DFT results

Interstitial Mo at the Frank partial of vacancy type in Si (silicon) (Fd-3m) (Burgers vector 1/3⟨111⟩, line along ⟨110⟩, fault plane (111), core structure: 5/7 ring, with every atom fourfold, one defect per 15.4 Å of line) was studied in r2SCAN, where its dNN(Mo) at the dislocation core, q = 0 equals 2.39 Å, its Löwdin charge on Mo at the dislocation core in charge state 0 equals 0.16 e, its distance r from the core center, most stable site, charge state 0 equals 1.6 Å and its excess Voronoi cell volume in the defect-free core at its preferred segregation site (charge state 0) equals 2.8 %.